{"compound": "orthorhombic BaPd5Sb3", "space_group": "No. 63", "system": "spin polarisation off", "method": "r²SCAN", "atomic volume [Å^3/atom]": 21.7}
{"compound": "monoclinic U2O5(OH)", "space_group": "No. 12", "method": "r2SCAN+U", "atomic volume [Å^3/atom]": 15.9}